First-principles data

Within r2SCAN on HSE06 geometries, the phosphorus-vacancy pair (P(Si)–Va(N)) in β-trisilicon tetranitride (charge -1, spin 1/2, on the N site with 3 Si at a mean 1.74 Å, about C1 symmetry) (remark: this charge is never the stable one) is found to have a total spin population on the N atoms of 0.29 electrons, a total spin population on the P atoms of 0.22 electrons and a total spin population on the Si atoms of 0.49 electrons. Within harmonic transition-state theory on RPBE//rev-vdW-DF2, the reaction MoF5* + AlH2* → MoF4* + AlH2F* on Mo(110) is found to have a log10 of the forward rate coefficient in s⁻¹ per surface site at 200 °C, for unit coverages of the reactants of 3.6, a log10 of the forward rate coefficient in s⁻¹ per surface site at 300 °C, for unit coverages of the reactants of 4.9, a log10 of the forward rate coefficient in s⁻¹ per surface site at 400 °C, for unit coverages of the reactants of 5.9 and a log10 of the reverse rate constant in s⁻¹ at 300 °C, per site at unit coverages of -7.1. Within r2SCAN+rVV10, the reaction Si-O-H* + HfCl4 → Si-O-HfCl3* + HCl (next cycle's ligand exchange; following O-H* + SiCl4 → O-SiCl3* + HCl and then O-SiCl3* + H2O → O-SiCl2(OH)* + HCl and then O-SiCl2(OH)* + H2O → O-SiCl(OH)2* + HCl and then O-SiCl(OH)2* + H2O → O-Si(OH)3* + HCl; the grafted Si is bonded to one O of the surface) on α-cristobalite SiO2(101) surface with a single-silanol density of 4.9 nm⁻² (1.63 nm² cell) is found to have a difference in zero-point energy between the transition state and the adsorbed state of -0.12 eV, a ZPE(TS) − ZPE(separated reactants) of -0.12 eV, a ZPE correction to the adsorption energy of the unreacted adsorbed state of 0.00 eV and a zero-point vibrational energy (ZPVE) correction to the reaction energy between separated reactants and separated products of -0.13 eV. fluorine substituting for oxygen in amorphous InGaZnO4 with a low density of 5.24 g/cm³ (at an O site originally bonded to Ga at 1.84 Å, Ga at 1.84 Å, Zn at 2.04 Å, Fermi level at the conduction band minimum, against ½F2 and ½O2) was studied in HISS (remark: a learned potential made the glass; not checked against measurements; one site in one model; the ion has left its site, so it's more like an interstitial near a neutral vacancy), where its defect formation energy E^f[X^q] for q = -1 equals 0.31 eV. a pair of neutral Se and Sb atoms in vacuum (lowest electronic state found, relative to the separate atoms) was studied in scalar-relativistic r2SCAN (remark: not checked against measurements), where its two-body interaction energy at 0.3 Å separation equals 10318.3 eV, its two-body interaction energy at 0.35 Å separation equals 7000.0 eV, its two-body interaction energy at 0.4 Å separation equals 4939.8 eV, its two-body interaction energy at 0.45 Å separation equals 3475.8 eV, its two-body interaction energy at 0.5 Å separation equals 2511.4 eV and its two-body interaction energy at 0.6 Å separation equals 1420.7 eV. Within DFT-r2SCAN, an O atom (neighbours Zn at 2.01 Å (which has 3 O), In at 2.07 Å (5 O), In at 2.08 Å (5 O); 3.13 Å from the defect) at an O vacancy holding one H (charge -1; as H on metal; the missing O was bonded to 1 Ga and 3 Zn; nearest metals Ga at 1.7 Å, Zn at 2.0 Å, Zn at 2.7 Å, Zn at 3.1 Å and Zn at 3.2 Å) in amorphous multicomponent oxide with In, Ga and Zn cations in a mole ratio of 1:3:6 (remark: not checked against measurements; a learned potential made the glass; it may ionize in a larger cell; metals trap two of the electrons, and in HSE06 such forms are almost never as stable as charge +1; without the cell's charged background, about 0.2 eV higher per unit of positive charge; with the core hole its sign may differ) is found to have an O 1s binding energy shift in the initial-state approximation, relative to the O mean in the pristine film of -0.62 eV and an O 1s binding energy shift in the initial-state approximation, relative to the same atom without the defect of -0.41 eV. Within r2SCAN+rVV10, a C atom (in C3H7Si; bonded to 2 H and 2 C) of reacted Si(nPr)Cl3 (split into C3H7Si (on W) and 3 × Cl (on W)) on clean W(110) (coverage 0.88 per nm²) (remark: other products may be lower) is found to have a C–H bond length of 1.10 Å, a lower end of the C–C bond-length range of 1.52 Å, a longest C–C bond length of 1.53 Å and a vertical distance above the highest heavy atom of the adsorbate-free surface of 4.3 Å. The titanium interstitial (Ti(i)) in ceria (cerium(IV) oxide) (with the pure elements as reservoirs) was studied in r2SCAN with HSE06 band edges (remark: a lower state may be missing; not checked against measurements), where its midgap formation energy equals -3.48 eV and its most stable charge state with the Fermi level at midgap equals 4 e. moly disilicide [I4/mmm] (C11b structure, under a constant hydrostatic pressure of 8 GPa, in shear on (110) along [1-11], other stresses relaxed, stress and strain counted from the hydrostatic state) was studied in DFT-r2SCAN, where its ΔV/V_0 at shear strain γ = 21% equals 2.2 %, its ΔV/V_0 at shear strain γ = 24.5% equals 2.9 %, its ΔV/V_0 at shear strain γ = 28% equals 3.6 % and its ΔV/V_0 at shear strain γ = 31.5% equals 4.3 %. Within HSE06 on r2SCAN+rVV10 geometries, polar orthorhombic (Pca21) HfO2 with Al on 3.12% of the cation sites and F on 1.56% of the anion sites (stress-free, one quasi-random Hf31AlO63F cell, lowest unconstrained path found for polarization reversal in 32 formula units) is found to have a computed VBM–CBM gap (at the transition state) of 6.06 eV. Within DFT-PBEsol, Pca2₁ Hf0.5Zr0.5O2 with 6.25% V on cation sites and 3.12% N on anion sites (stress-free, one quasi-random Hf15Zr15V2O62N2 cell, uniform polarization reversal with oxygen crossing the cation planes, through Pbcm) (remark: not checked against measurements) is found to have an energy barrier to polarisation reversal, ΔE_b of 135.6 meV per formula unit, a ΔE(reversed − initial), same dopant site occupancy of 0.8 meV per formula unit and a ferroelectric polarization P_s along c, half of the total reversal 2P_s of 71.3 μC/cm2. wurtzite AlN with 8.33% Ca and 8.33% Ti on the cation sublattice ((0001) film at -3% biaxial strain, one quasi-random Al40Ca4Ti4N48 cell, single domain) was studied in DFT-r2SCAN (remark: not checked against measurements), where its 33 component of the piezoelectric stress tensor e equals 1.00 C/m2, its 31 component of the piezoelectric stress tensor e equals -0.66 C/m2, its 15 component of the piezoelectric stress tensor e equals -0.53 C/m2 and its piezoelectric stress constant e31,f of a clamped thin film equals -0.99 C/m2. Within HSE06 on r2SCAN+rVV10 geometries, wurtzite-structure GaN with 8.33% of its cation sites occupied by B ((0001) film at 0% biaxial strain, one quasi-random Ga44B4N48 cell) (remark: this method missed its lab check) is found to have a computed VBM–CBM gap (counting any defect levels) of 3.49 eV. An O atom (bonded to 1 Ga and 2 Zn; 3.11 Å from the defect) at an O vacancy (charge 0; the missing O was bonded to 2 In and 1 Zn; nearest metals In at 1.3 Å, In at 2.2 Å, Zn at 2.8 Å, Ga at 3.2 Å and In at 3.5 Å) in amorphous In-Ga-Zn oxide (In:Ga:Zn = 3:1:1) was studied in HSE06 on r2SCAN geometries (remark: such values missed their lab check; a learned potential made the glass; includes a lasting rearrangement of the glass), where its ¹⁷O QCC (C_Q) equals 4.45 MHz. a pair of neutral Rh and La atoms in vacuum (lowest electronic state found, relative to the separate atoms) was studied in scalar-relativistic LDA (remark: not checked against measurements), where its two-body interaction energy at 0.8 Å separation equals 660.5 eV, its two-body interaction energy at 0.9 Å separation equals 408.2 eV, its two-body interaction energy at 1 Å separation equals 247.3 eV, its two-body interaction energy at 1.1 Å separation equals 147.7 eV, its two-body interaction energy at 1.2 Å separation equals 86.90 eV and its two-body interaction energy at 1.3 Å separation equals 49.63 eV. An O atom (bonded to 4 Zn; 2.74 Å from the defect) at interstitial H (charge -1; as a hydroxyl; nearest metals Zn at 2.3 Å, Zn at 2.3 Å, Zn at 2.6 Å, Zn at 2.7 Å and Zn at 2.9 Å) in amorphous indium-zinc oxide (1:5 In:Zn) was studied in HSE06 on r2SCAN geometries (remark: such values missed their lab check; a learned potential made the glass; it may ionize in a larger cell; metals trap two of the electrons, and in HSE06 such forms are almost never as stable as charge +1), where its ¹⁷O QCC (C_Q) equals -2.45 MHz. wurtzite GaN with 4.17% Mg and 4.17% Si on the cation sublattice (stress-free, one quasi-random Ga44Mg2Si2N48 cell) was studied in DFT-r2SCAN (remark: not checked against measurements), where its piezoelectrically stiffened longitudinal sound velocity along the c axis equals 8.23 km/s. Within HSE06 at r2SCAN's lattice, C on Si's site next to interstitial Ni in diamond cubic Si [Fd-3m] (charge 0, Cs symmetry, local vibrational mode: the 2nd highest of 3 found about its light atoms) (remark: further local modes may be missing) is found to have a harmonic vibrational frequency (64-site supercell, single k-point) of 594 cm-1. An O atom (bonded to 5 In; to 4 In without the defect; 2.38 Å from the defect) at interstitial H (charge -1; as H on metal; nearest metals In at 1.8 Å, In at 2.0 Å, In at 2.2 Å, In at 3.0 Å and In at 3.4 Å) in amorphous-phase In2O3 was studied in DFT-r2SCAN (remark: such values missed their lab check; a learned potential made the glass; usually not the lowest form at this charge; includes a lasting rearrangement of the glass), where its ¹⁷O QCC (C_Q) equals -2.26 MHz and its EFG tensor asymmetry equals 0.39. Within DFT-PBEsol, wurtzite AlN with 4.17% Mg and 4.17% Hf on the cation sublattice (stress-free, one quasi-random Al44Mg2Hf2N48 cell, single domain) (remark: not checked against measurements) is found to have an elastic stiffness coefficient c11 (Voigt notation) of 354 GPa, an elastic stiffness coefficient c12 (Voigt notation) of 137 GPa, an elastic stiffness coefficient c13 (Voigt notation) of 113 GPa, an elastic stiffness coefficient c33 (Voigt notation) of 314 GPa and an elastic stiffness coefficient c44 (Voigt notation) of 105 GPa. Within DFT-PBEsol, the Ir vacancy on fcc Ir(111) (in a larger cell of 150 sites, ideal cut) (remark: the same calculation in r2SCAN missed its lab check on pure metals' adatoms) is found to have a saddle-point energy for migration relative to the initial site of 2.16 eV. The reaction C4H10O3P* + H* → BuPO3H2 at a full inhibitor layer of butylphosphonic acid (bound by BuPO3H2 + OH* → PC4H10O3* + H2O; 3.3 per nm²) on amorphous HfO2 with 6.7 OH per nm² (1.19 nm² cell) was studied in HSE06-D3(BJ)//r2SCAN+rVV10 (remark: r2SCAN+rVV10 missed its lab check on layers' densities and losses; one patch of a glass that a learned potential made; other bonds change too), where its reaction energy ΔE, products in the adsorbed state equals 0.80 eV, its reaction energy to the separated products equals 4.00 eV and its desorption energy E_des of the gas-phase product equals 3.20 eV. Within transition-state theory on r2SCAN+rVV10 (no better than guessing on published processes), the initial uptake of (2,4-dimethylpentadienyl)(ethylcyclopentadienyl)ruthenium with no inhibitor on pristine Ru(0001) against a methylated amorphous SiO2 model of SiOCH bearing 2.8 Si-CH3 and 1.4 OH groups per nm² (precursor at 10 Pa) (remark: this method missed its lab check on sticking probabilities; first steps on ideal surfaces, not a film's selectivity; one patch of a glass that a learned potential made; the limits are for a further step that takes 1 s or no time; the slab may have a lower form; this approach missed its lab check on selectivity; uptake on Ru(0001) may be too high; uptake on SiOCH may be too low) is found to have a lower bound on log10(r_uptake on Ru(0001) / r_uptake on SiOCH) at 150 °C of 11.2 and an upper limit of log10 of the uptake rate on Ru(0001) over that on SiOCH at 150 °C of 12.7. Within r2SCAN+rVV10, Ruddlesden-Popper Ca3Zr2O7 (stress-free, space group Cmc21, the ideal Ruddlesden-Popper cell's axes a ≤ b) (remark: not checked against measurements) is found to have a mean metal–anion–metal bridging angle between octahedra of 145.7 ° and a max. cell-angle deviation from 90° of 1.7 °.